ordered Mg₀.₂₅Cd₀.₇₅O [Pm3̄m, #221]
functional: PET-MAD-S 1.6 (machine-learned potential)
remark: doubtful: the cell and its end members may not have kept one structure
CdO–MgO mixing energy (Fm3̄m endmembers as reference): 90.68 meV atom⁻¹

ordered Mg₀.₅Cd₀.₅O [P4/mmm, #123]
functional: WC
remark: doubtful: it includes the strain energy of another functional's geometry
CdO–MgO mixing energy (Fm3̄m endmembers as reference): 125.5 meV atom⁻¹